## 4H-SiC (space group P63mc), Nb on Si's site, 4H polytype, charge 0, spin 1/2, on the quasi-cubic site of Si, about C1 symmetry, nucleus: Si with 4 C at 1.85 to 1.89 Å, 3.11 Å from the atom with the most spin
DD-PBE0 on HSE06 geometries results
remark: not fully relaxed; the isotropic part lacks core polarization
²⁹Si Fermi contact term: -48.1 MHz
²⁹Si dipolar hyperfine coupling T (A∥ = a_iso + 2T): -2.04 MHz

## Si (elemental silicon), (Bi(Si) + N(i)) complex, charge +1, spin 1/2, about Cs symmetry, nucleus: Si with 4 Si at 2.36 Å, 9.56 Å from the atom with the most spin
r2SCAN on HSE06 geometries results
remark: sensitive to the k-mesh; the isotropic part lacks core polarization
²⁹Si Fermi contact term: -18.9 MHz
²⁹Si dipolar hyperfine coupling T (A∥ = a_iso + 2T): -2.15 MHz